DFT results

formula	symmetry	method	result
Th2NBr3	C2/m	r2SCAN+rVV10	energy separation to the next valence band of the same spin 0.45 eV
FeSbF$_4$	#12	r2SCAN+U	energy separation to the next valence band of the same spin 1.16 eV
Tl$_3$La$_2$PuTe$_6$	#12	r2SCAN+rVV10	energy separation to the next valence band of the same spin 0.26 eV
AlCrWO$_6$	#163	r2SCAN+U	energy separation to the next valence band of the same spin 0.00 eV
KZrVF$_7$	#52	r2SCAN+U	energy separation to the next valence band of the same spin 0.00 eV
Ba$_2$N$_2$Se	#15	r2SCAN+rVV10	energy separation to the next valence band of the same spin 0.14 eV
AmHf(BO$_3$)$_2$	#167	r²SCAN	energy separation to the next valence band of the same spin 0.00 eV
CsKFe2Br8	P-1	r2SCAN+U+rVV10	energy separation to the next valence band of the same spin 0.00 eV
K3CeBi2Se6	C2/m	r2SCAN+rVV10	energy separation to the next valence band of the same spin 1.41 eV; depth of the opposite-spin valence-band top below the VBM 1.41 eV
Pa$_2$PuO$_7$	#166	r²SCAN	energy separation to the next valence band of the same spin 0.24 eV
AgF2	Pbcn	r2SCAN+rVV10	energy separation to the next valence band of the same spin 0.00 eV
La$_3$CoInS$_7$	#173	r²SCAN	energy separation to the next valence band of the same spin 0.02 eV
C18H28CuN6O10	P-1	r2SCAN+rVV10	energy separation to the next valence band of the same spin 1.06 eV; depth of the opposite-spin valence-band top below the VBM 0.50 eV
Na$_2$PuTe$_3$	#12	r2SCAN+rVV10	energy separation to the next valence band of the same spin 0.02 eV
PbEuF$_7$	#4	r²SCAN	energy separation to the next valence band of the same spin 0.00 eV; depth of the opposite-spin valence-band top below the VBM 1.11 eV
quadruple perovskite CaCu$_3$Ti$_4$O$_{12}$	-	r²SCAN	energy separation to the next valence band of the same spin 0.00 eV
NiO6TeTi	P-31c	r2SCAN+U	energy separation to the next valence band of the same spin 0.09 eV
TlUF6	Fm-3m	r2SCAN+U	energy separation to the next valence band of the same spin 0.86 eV; depth of the opposite-spin valence-band top below the VBM 0.76 eV
TlMnICl$_2$	#11	r2SCAN+U+rVV10	energy separation to the next valence band of the same spin 0.00 eV
La$_4$FeSb$_2$Se$_{10}$	#57	r2SCAN+rVV10	energy separation to the next valence band of the same spin 0.13 eV
Na2InNpCl6	R3	r2SCAN+rVV10	energy separation to the next valence band of the same spin 0.09 eV; depth of the opposite-spin valence-band top below the VBM 1.20 eV
Ba$_4$Sm$_2$Cu$_2$O$_9$	#118	r²SCAN	energy separation to the next valence band of the same spin 0.00 eV
BaCrF$_5$	#15	r2SCAN+U	energy separation to the next valence band of the same spin 0.12 eV
CoMnAsO$_6$	#15	r2SCAN+U	energy separation to the next valence band of the same spin 0.03 eV
AgZrTeO$_6$	#15	r²SCAN	energy separation to the next valence band of the same spin 0.00 eV
Pr2CoTiO6	P21/c	r2SCAN+U	energy separation to the next valence band of the same spin 0.00 eV
NiIrSbO$_6$	#102	r2SCAN+U	energy separation to the next valence band of the same spin 0.00 eV
Ba$_3$CrHf$_2$O$_9$	#12	r2SCAN+U	energy separation to the next valence band of the same spin 0.01 eV
CeTaV2O6	R3	r2SCAN+U	energy separation to the next valence band of the same spin 0.46 eV; depth of the opposite-spin valence-band top below the VBM 0.22 eV
MgIrNbO$_6$	#102	r²SCAN	energy separation to the next valence band of the same spin 0.00 eV
CaPtIrO$_6$	#163	r²SCAN	energy separation to the next valence band of the same spin 0.07 eV
CrF$_5$	#62	r2SCAN+U+rVV10	energy separation to the next valence band of the same spin 0.00 eV